Simulation summary

At the HISS level, interstitial H near the Si<sub>3</sub>N<sub>4</sub>/Al<sub>0.25</sub>Ga<sub>0.75</sub>N interfaces on both polar faces (5.0 Å into the amorphous Si3N4 from interface 1, the metal face, (0001), of Al0.25Ga0.75N against Si3N4, bonded to 1 N at charge +1, bonded to 1 Si at charge -1) (remark: one site in one model; shallow levels aren't counted; its depth differs with its charge) shows a stable charge state at the VBM of Al<sub>0.25</sub>Ga<sub>0.75</sub>N of 1 e and a stable defect charge state at E<sub>F</sub> = E<sub>C</sub> of Al<sub>0.25</sub>Ga<sub>0.75</sub>N of -1 e.